Calculations on an adlayer of dmbd on Ru(10-15) (1.35 nm² cell, dmbd: 2,3-dimethylbutadiene) with rev-vdW-DF2 yield a work function Φ at 3.0 nm⁻² of 3.27 eV and an average Bader charge per adsorbate at a coverage of 3.0 nm⁻² of -0.52 e. With r²SCAN+rVV10, we obtain for pseudomorphic Ag on monolayer WSe2 (1 monolayer) a surface work function of 4.95 eV, a shortest distance between the first layer and substrate Se atoms of 2.87 Å, a net atomic charge from Bader analysis, per first-layer atom of 0.03 e, a magnitude of the Hirshfeld spin population N↑ − N↓ per atom in the top layer of 0.00 μB and a surface-layer d-band centre with respect to the Fermi level of -3.61 eV. With PBEsol on rescaled r²SCAN geometries, we obtain for an unsupported 1.15-nm-thick nanosheet with (111) faces, made of Al in No. 225 (5 layers of atoms, upper face decorated with ordered hydrogen adatoms at an areal density of 7.3 nm⁻²) (remark: this method missed its lab check on elements' work functions) a work function Φ averaged over both faces of 4.05 eV. With rev-vdW-DF2, we obtain for an adlayer of atomic I on Si-terminated Mo5Si3(110) (1.01 nm² cell) a work function Φ at 7.0 nm⁻² of 4.91 eV, an average Bader charge per adsorbate at a coverage of 7.0 nm⁻² of -0.31 e, a work function Φ at 8.0 nm⁻² of 4.89 eV, an average Bader charge per adsorbate at a coverage of 8.0 nm⁻² of -0.30 e, a work function Φ at 9.0 nm⁻² of 5.22 eV and an average Bader charge per adsorbate at a coverage of 9.0 nm⁻² of -0.26 e.